Calculated properties

Calculations on a sheet of Sn2SO with PBEsol (remark: doubtful) yield an ionization energy of 5.15 eV.

Calculations on the (10-10) surface of trigonal cobalt nickel silicide (CoNi2Si6) (space group P-3m1, #164) (t_film = 13.2 Å) with PBE yield a work function of 4.76 eV.

With RPBE, we obtain for a C_N center (site 2 of 3) in trigonal hafnium titanium nitride (Hf5TiN6) (space group P-3m1, #164) (4.17% C-doped) a density of states within about 0.4 eV of the Fermi level of 0.327 states/eV per atom.

Calculations on the (100) surface of VW (space group Cmmm) (6.2 Å film) with PET-OMAD-S (machine-learned potential) yield a surface energy of 3.66 J/m2.

Calculations on the (111) surface of Fe3Ge (space group Pm-3m) (4.2 Å film) with r2SCAN (remark: doubtful: it includes the strain energy of another functional's geometry) yield a surface energy of 1.73 J/m2.

Calculations on the (11-20) surface of trigonal indium gallium aluminum nitride (In2GaAlN4) (space group P3m1, #156) (t_film = 6.7 Å) with LDA yield an ionization energy of 5.73 eV.

Calculations on the (110) surface of cubic Ni2ZnCu intermetallic (space group Fm-3m, #225) (t_film = 4.0 Å) with PBE (remark: doubtful) yield a density of states within about 0.2 eV of the Fermi level of 0.923 states/eV per atom.

Calculations on a (110) film of LiZnN (about 10 Å thick) with PBEsol yield an ionization energy of 3.72 eV.